Calculated properties

formula & case & functional & remark & isotropic ¹⁷O hyperfine coupling [MHz] & principal ¹⁷O hyperfine value (smallest in size) [MHz] & principal ¹⁷O hyperfine value (middle in size) [MHz] & principal ¹⁷O hyperfine value (largest in size) [MHz] \\
\hline
amorphous InGaZnO4 (cooled at 3 K/ps) & O atom (neighbours Zn at 1.91 Å (which has 4 O), Zn at 1.93 Å (4 O), In at 2.12 Å (5 O); H at 2.28 Å; 2.28 Å from the defect) at interstitial H (charge 0; as H on metal; nearest metals Zn at 1.7 Å, In at 2.4 Å, Ga at 2.5 Å, Ga at 2.6 Å and In at 3.0 Å) & r²SCAN & a learned potential made the glass; this form is never the stable one in HSE06 & -42.0 & -10.0 & -10.0 & -105 \\